## Ga3Al2As2P3 (Cm)
PBE+D3(BJ) results
E_f: -0.41 eV atom⁻¹

## ordered In₀.₇₅Ga₀.₂₅Sb (R3m), neutral In on the Sb site (site 4 of 4), 32-atom cell, μi = μi(pure element)
MACE-MPA-0 (machine-learned potential) results
ΔEf: 0.87 eV

## MnPdAs (P31m), neutral Pd-on-As antisite (next to 6 Mn and 3 Pd), 27-atom cell
GGA-PBE results
electronic density of states near the Fermi level (within about 0.4 eV): 0.533 states/eV per atom
spin polarization P close to the Fermi level: -14.60 %
net spin magnetic moment per cell: 33.61 μB
maximum atom-resolved spin moment: 3.938 μB

## AlBSb2 (R3m), neutral Al vacancy, 28-atom cell
r²SCAN results
electronic density of states near the Fermi level (within about 0.4 eV): 0.189 states/eV per atom

## trirutile MgSb₂O₆, substitutional F impurity at the O site (site 1 of 2), site fraction 1/24
r²SCAN results
a: 4.697 Å
c: 9.352 Å
average bond length at the dopant site (3 nearest neighbors): 2.156 Å
lattice volume change on a per-atom basis: 2.212 %

## ordered Ti₀.₇₅Zr₀.₂₅O₂ (P-42m)
MACE-MPA-0 (machine-learned potential) results
E_f: -3.16 eV atom⁻¹

## GeSc₂SeTe₃ (Imm2), (010)-oriented surface, 8.7 Å thick layer
r²SCAN results
average nearest-neighbor distance ⟨dNN⟩: 2.696 Å
slab thickness d between the centres of the outermost atoms: 6.373 Å
minimum nearest-neighbour distance: 2.535 Å

## CdI2-type FeBr2 (P-3m1), sheet, 2 layers
GGA-PBE results
electron work function: 4.93 eV

## cubic BAs, neutral B on the As site, As-rich environment, 32 atoms per supercell
GGA-PBEsol results
ΔEf: 2.52 eV

## Ga₂Al₂SbAs₃ (R3m), (11-20)-oriented surface, 6.2 Å thick layer
DFT-LDA results
remark: doubtful: it includes the strain energy of another functional's geometry
surface energy: 0.81 J/m²

## Fe5CuPd2N2 (I4/mmm)
GGA-PBE results
atomic volume: 11.6 Å3/atom

## cotunnite-type CaH₂ (Pnma), (010)-oriented surface, 8.8 Å thick layer
r²SCAN results
slab thickness d between the centres of the outermost atoms: 7.888 Å
minimum nearest-neighbour distance: 2.138 Å